Simulation summary

When an O atom (bonded to 1 In, 2 Ga and 1 Zn; 2.28 Å from the defect) at an O vacancy holding one H (charge +1; as H on metal; the missing O was bonded to 1 In, 2 Ga and 1 Zn; nearest metals Ga at 1.8 Å, In at 2.0 Å, Ga at 2.6 Å, Zn at 3.1 Å and Ga at 3.2 Å) in amorphous indium gallium zinc oxide with an atomic ratio of In:Ga:Zn = 3:2:1 is calculated with DFT (r2SCAN) (remark: not checked against measurements; a learned potential made the glass; without the cell's charged background, about 0.2 eV higher per unit of positive charge; with the core hole its sign may differ), the initial-state O 1s core-level binding energy shift relative to the O average in the defect-free film is 0.35 eV and the O 1s BE shift (initial state only, same atom, defective minus pristine) is 0.27 eV.